Calculated properties

crystal  space group  case  functional  remark  result
TiScO3  Pm-3m  -  PBEsol  without LO-TO splitting  highest optical phonon frequency at Γ 716 cm⁻¹
B2PN  Pm  -  LDA  doubtful: it includes the strain energy of another functional's geometry  ΔHf -0.32 eV/atom
AlCo3Pt  Imm2, orthorhombic  using the PtCu3Al cell parameters  r²SCAN  -  net magnetic moment μ 1.08 μB per atom
Ba2Pt3AuSn4  P-4m2  -  PBEsol  without LO-TO splitting  highest optical phonon frequency at Γ 174 cm⁻¹
Mo8Ta  I4/mmm, tetragonal  at 4.5 GPa  r²SCAN  -  lattice parameter a 9.455 Å; c-axis lattice parameter 3.153 Å; density 11.18 g cm⁻³; mean nearest-neighbor separation 2.706 Å; d_min(Mo–first shell) 2.681 Å; distance from Mo to its farthest first-shell neighbor 2.754 Å
CdAg2GeSe3Te  Cm, monoclinic  -  HSE12s  -  calculated band gap 0.82 eV
Zn2Rh3Sb  P-3m1, trigonal  -  r²SCAN  -  ΔHf -0.48 eV/atom
SrMgAl4  F-43m  -  r²SCAN  -  lowest ω_opt(Γ) (< 0 if imaginary) 134.3 cm⁻¹
Ga2Ni3Se2  R-3m, rhombohedral  -  rev-vdW-DF2  -  mean atomic volume 15.3 A^3/atom
Ca3SiO  Imma, orthorhombic  (010)-plane biaxial strain: -4.5%  GAM  -  strain energy 41.95 meV atom⁻¹; avg. in-plane stress (+ = tension) -7.522 GPa
Si2HCl5  P21/c, monoclinic  -  rVV10  -  ΔHf -1.07 eV/atom
ordered GaTe0.5Se0.5  P63mc, hexagonal  -  r2SCAN+D3(BJ)  -  mean atomic volume 27.4 A^3/atom